tetragonal InGa$_{2}$AlAs$_{4}$ (I-4, No. 82) by DFT (LDA) → calculated smallest direct gap 0.600 eV
triclinic Ge$_{8}$H$_{26}$Al$_{2}$N$_{4}$ (P-1, No. 2) by hybrid DFT (HSE06) → calculated smallest direct gap 4.712 eV, hole mass (harmonic mean over directions) 2.474 m_e
BaAu2HfS4 (I222) by PET-OMAD-S (machine-learned potential) → lowest optical phonon at the zone centre (negative if imaginary) 37.37 cm⁻¹
Pb2CuInO3S (P4/nmm) by M06-SX → onset of strong absorption (10 per μm) 2.683 eV, reflectance at 589 nm 23.31 %, refractive index at 589 nm 2.858, extinction coefficient at 589 nm 0.153, refractive index at 193 nm 2.289, extinction coefficient at 193 nm 1.845
cubic MoMnFeGa (F-43m, No. 216) by hybrid DFT (HSE06) → volume 12.2 Å³/atom
orthorhombic HfNi$_{2}$Ru$_{4}$Zn (Amm2, No. 38), -0.75% biaxial strain parallel to (001) by PET-OMAD-S (machine-learned potential) → volume 13.4 Å³/atom
orthorhombic CdNi$_{2}$ (Pnma, No. 62) by AM05 → density of states within about 0.4 eV of the Fermi level 1.359 states/eV per atom, spin polarisation near the Fermi level -12.45 %, largest spin moment on one atom 0.107 μB
monoclinic MgCd$_{2}$Sc$_{6}$Ga$_{3}$ (C2/m, No. 12) by DFT (PBEsol) → elastic Debye temperature 345.9 K
hexagonal SrMgGe$_{4}$ (P6/mmm, No. 191) by PET-OMat-S (machine-learned potential) → lowest optical phonon at the zone centre (negative if imaginary) 28.65 cm⁻¹
monoclinic Sn$_{3}$Ge$_{2}$Si$_{7}$ (Cm, No. 8) by PET-OMat-S (machine-learned potential) → elastic Debye temperature 351.6 K
cubic CaCu$_{4}$In (F-43m, No. 216) by DFT (r2SCAN) → volume 15.5 Å³/atom
MgZn4Se4Te (R3m) by MACE-MPA-0+D3(BJ) (machine-learned potential) → elastic constant C44 12.78 GPa, Poisson's ratio (Hill average) 0.347, longitudinal speed of sound in a polycrystal 4.023 km/s, transverse speed of sound in a polycrystal 1.945 km/s, elastic Debye temperature 223.8 K
AlB2-type NbB$_{2}$ by rSCAN (remark: doubtful: it includes the strain energy of another functional's geometry) → energy of formation -0.78 eV/atom; vs observed: formation enthalpy = -251 kJ/mol (298 K)
HfZr2CoNi2Al3 (Amm2), -2% biaxial strain in the (001) plane by DFT (PBEsol) → volume 15.1 Å³/atom
Ti₂NbSiGe₅ (C2), at 2 GPa by DFT (r2SCAN) → longest distance from Ge to its first shell of neighbours 2.887 Å, change in volume -1.384 %
orthorhombic Fr$_{3}$RbBrCl$_{3}$ (Amm2, No. 38) by mBEEF → energy of formation -2.16 eV/atom